{"compound": "thermal ALD of CoSi on Co/Si-terminated CoSi(100) from Co(iPr-amd)2, then SiH3Cl", "system": "doses: 10 Pa for 2 s then 100 Pa for 10 s, with 5 s purges, iPr-amd: N,N'-diisopropylacetamidinate", "method": "a mean-field microkinetic model on optB88-vdW//rev-vdW-DF2 (worse than guessing on published processes)", "remark": "this model missed its lab check; growth from the precursor alone may be false; the precursor already loosens a ligand as it lands; the model has no sink for the precursor's carbon, so any that stays limits growth; some by-products' volatility is assumed; self-limited growth, off the film's composition, with solid Si3N4 favoured", "net Co growth per cycle (300 °C) [atoms/nm²]": 1.3, "net Si growth per cycle (300 °C) [atoms/nm²]": 2.6}
{"compound": "gaseous CoCl2(PH3)", "system": "name: dichloro(phosphine)cobalt", "method": "G0W0@ωB97X-D3(BJ)//ωB97X-D3(BJ)", "remark": "not checked against measurements", "binding energy of occupied level 25 (counted from the highest, with levels of like energy grouped) [eV]": 23.9}
{"compound": "orthorhombic Pca2_1 HfO₂ with La and Si on 12.5% and 6.25% of the cation sites and compensating V_O on 3.12% of the O sites", "system": "stress-free, one quasi-random Hf26La4Si2O62 cell, uniform polarization reversal with the polar and spacer layers swapping roles", "method": "r²SCAN+rVV10", "remark": "this method missed its lab check; probably an upper bound; real films switch at far lower fields", "intrinsic coercive field from the path's steepest slope (forward) [MV/cm]": 13.3, "intrinsic coercive field from the path's steepest slope (backward) [MV/cm]": 2.6}
{"compound": "monoclinic HfO2", "space_group": "P21/c", "system": "Sn on Hf's site next to Ta on Hf's site, charge +1", "method": "r²SCAN", "remark": "such values missed their lab check", "initial-state O 1s binding-energy shift from the perfect crystal (one atom 3.1 Å from the defect's centre, the lower in value of 2 sorts there) [eV]": 0.31, "initial-state O 1s binding-energy shift from the perfect crystal (one atom 3.1 Å from the defect's centre, the higher in value of 2 sorts there) [eV]": 0.41, "initial-state O 1s binding-energy shift from the perfect crystal (one atom 3.2 Å from the defect's centre) [eV]": 0.22, "initial-state O 1s binding-energy shift from the perfect crystal (one atom 3.7 Å from the defect's centre) [eV]": 0.51, "initial-state O 1s binding-energy shift from the perfect crystal (one atom 3.8 Å from the defect's centre) [eV]": 0.27}